Compound & Symmetry & Case & Functional & Remark & Heat of formation [eV per atom] & experimental value \\
\hline
InAgRb2Br3Cl3 & No. 42 & - & SCAN & doubtful: it includes the strain energy of another functional's geometry & -1.50 & - \\
Ta2NbC3 & Immm & - & GGA-PBE & doubtful: it includes the strain energy of another functional's geometry & -0.63 & - \\
ordered Zr0.5Ti0.5O2 & No. 12 & - & MACE-MPA-0+D3(BJ) (machine-learned potential) & - & -3.34 & ZrTiO4 (Pbcn): formation enthalpy = -2024.1 kJ/mol (298 K) \\
Al6PSb3As2 & No. 6 & - & r²SCAN & - & -0.41 & - \\
PtPdSi2 & Pm & - & PET-OMat-S (machine-learned potential) & - & -0.60 & - \\
Ga3TlGe4Te4 & No. 8 & nanosheet, 1-layer slab & PBE+D3(BJ) & - & -0.08 & - \\
Al5PAs3Sb & R3m & - & LDA & - & -0.39 & - \\
Al4P2AsSb & No. 160 & - & revPBE & doubtful: it includes the strain energy of another functional's geometry & -0.43 & - \\